Crystal	Symmetry	Case	Functional	Remark	Result
double perovskite Ba2InTaO6	-	La replacing Ba (LaBa), at the chemical potential limit most favorable to the defect	r2SCAN with HSE06 band edges	further charges may be stable	formation energy at the VBM for charge state +1 -2.69 eV
tetragonal LaAuO	P4/nmm	N replacing O (NO), at the chemical potential limit most favorable to the defect	r2SCAN with HSE06 band edges	further charges may be stable; The perfect crystal gains by a distortion that a defect or a carrier set off in another calculation, so it is probably unstable at 0 K, and these numbers are for the undistorted form	formation energy at the VBM for charge state -1 1.17 eV
trigonal Na14Cd2O9	P-3	Li replacing Cd (LiCd), at the chemical potential limit most favorable to the defect	r2SCAN with HSE06 band edges	further charges may be stable	formation energy at the VBM for charge state 0 0.72 eV
monoclinic Pb5Zr4TiO15	Cm	Pb antisite on the Zr site (PbZr), under growth conditions most conducive to the defect, on the 2a site at (0.45, 0, 0.11)	r2SCAN with HSE06 band edges	-	formation energy at the VBM for charge state 0 0.76 eV
1:2 ordered perovskite Ba3MgNb2O9	-	Nb vacancy (VNb), at the chemical potential limit most favorable to the defect	r2SCAN with HSE06 band edges	-	formation energy at the VBM for charge state +3 0.99 eV; formation energy at the VBM for charge state +2 2.32 eV; formation energy at the VBM for charge state 0 4.35 eV; formation energy at the VBM for charge state -1 6.00 eV; formation energy at the VBM for charge state -2 8.50 eV; formation energy at the VBM for charge state -3 11.03 eV
Bi6WO12	R-3	interstitial Bi, in the growth that favours it most	r2SCAN+rVV10 with HSE06 band edges	-	formation energy at the VBM for charge state +2 0.44 eV
orthorhombic-I HfO2	-	Nb replacing Hf (NbHf), at the chemical potential limit most favorable to the defect	r2SCAN with HSE06 band edges	-	formation energy at the VBM for charge state +1 -3.45 eV; formation energy at the VBM for charge state 0 0.56 eV; formation energy at the VBM for charge state -1 5.08 eV
BaTiO3	Amm2	Nb on Ti's site, in the growth that favours it most	r2SCAN with HSE06 band edges	further charges may be stable; By its imaginary polar vibration the perfect crystal would distort at 0 K, and these numbers are for the undistorted form	formation energy at the VBM for charge state +1 -3.20 eV
monoclinic BaPd(PO4)2	C2/m	Cr replacing Pd (CrPd), atomic chemical potentials pinned by the products of host decomposition	r2SCAN with HSE06 band edges	further charges may be stable	formation energy at the VBM for charge state +2 -0.81 eV; formation energy at the VBM for charge state +1 -0.85 eV; formation energy at the VBM for charge state 0 0.04 eV
α-PbO2-type SnO2	Pbcn	Sb replacing Sn (SbSn), at the chemical potential limit most favorable to the defect	r2SCAN with HSE06 band edges	further charges may be stable	formation energy at the VBM for charge state 0 0.06 eV
rock-salt BaO	-	Y replacing Ba (YBa), at the chemical potential limit most favorable to the defect	r2SCAN with HSE06 band edges	further charges may be stable	formation energy at the VBM for charge state +1 -2.74 eV; formation energy at the VBM for charge state 0 0.58 eV
monoclinic Ba3Ca2Si2N6	C2/c	Ba antisite on the Ca site (BaCa), at the chemical potential limit most favorable to the defect	r2SCAN with HSE06 band edges	-	formation energy at the VBM for charge state +1 0.22 eV; formation energy at the VBM for charge state 0 0.33 eV; formation energy at the VBM for charge state -2 5.75 eV